We ran r²SCAN on Mn4Co3(11-20) surface (R-3) (terminated by MnCo over Co and, on the other side, terminated by MnCo over 2 Mn) and found that its mean E_surf is 2.49 J/m² and its mean tensile surface stress τ (in-plane average) is 0.0 N/m.

When the (101) surface of La4SiAs2 (I-42d) (ending in As over LaAs and, on the other side, ending in LaAs over 2 La) is calculated with r²SCAN+rVV10, the mean E_surf is 1.10 J/m² and the mean tensile surface stress τ (in-plane average) is 0.2 N/m.

When the (111) surface of A15 V3Ir (Pm-3n) (ending in 3 V over Ir and, on the other side, ending in Ir over 3 V) is calculated with r²SCAN, the mean E_surf is 3.43 J/m² and the mean tensile surface stress τ (in-plane average) is 2.9 N/m.

When cristobalite-type BPO4(112) surface (terminated by half a layer of O over 2 O and BP and, on the other side, terminated by half a layer of O over BP) is calculated with r²SCAN, the mean E_surf is 0.90 J/m², the E − E_VBM of occupied surface states is 1.71 eV and the mean tensile surface stress τ (in-plane average) is 0.0 N/m.